Simulation summary

LaRuIrAsP (space group C222) by PET-MAD-S 1.6 (machine-learned potential) -> formation energy per atom -1.00 eV per atom